DFT results

Ba₄Gd₂Cd₃S₁₀ in Cmc2₁, No. 36 was studied in r2SCAN+rVV10, where its per-axis rms displacement of Ba atoms from equilibrium at 298 K equals 0.104 Å, its per-axis rms displacement of Gd atoms from equilibrium at 298 K equals 0.093 Å, its per-axis rms displacement of Cd atoms from equilibrium at 298 K equals 0.124 Å and its per-axis rms displacement of S atoms from equilibrium at 298 K equals 0.103 Å.